Compound & Functional & Remark & Result \\
\hline
GeO$_2$ grown in a hydrogen ambient (10^−5 bar, 600 °C, anion share 1) with Ga at a doping level of 10^19 cm⁻³ and given a post-growth anneal at 600 °C & VASP (PBEsol with hybrid band edges) & hydrogen from H2 or its compound with the anion, whichever gives it the lower chemical potential & Fermi level E$_F$ at T = 300 K 0.594 eV; acceptor level above the valence band maximum 0.178 eV; log₁₀(solubility/cm⁻³) 16.63; chemical potential excess over saturation 0.537 eV \\
ZnO, doped with 10^18.1 cm⁻³ Li, grown at 1150 °C with anion share 0.95 and 10^0 bar of hydrogen, annealed at 900 °C & our DFT code (r²SCAN) & hydrogen from H2 or its compound with the anion, whichever gives it the lower chemical potential & Fermi level E$_F$ at T = 300 K 0.172 eV; acceptor level above the valence band maximum 0.234 eV; log₁₀(solubility/cm⁻³) 21.07; chemical potential excess over saturation -1.41 eV \\
AlN:Mg (N_Mg = 10^18 cm⁻³, T$_{growth}$ = 1400 °C, anion share = 1) & our DFT code (r²SCAN) & - & Fermi level E$_F$ at T = 300 K 0.208 eV; acceptor level above the valence band maximum 0.309 eV; chemical potential excess over saturation -0.860 eV \\
GaN:Mg (N_Mg = 10^16 cm⁻³, T$_{growth}$ = 1300 °C, anion share = 1) & our DFT code (r²SCAN) & - & Fermi level E$_F$ at T = 300 K 0.250 eV; acceptor level above the valence band maximum 0.218 eV \\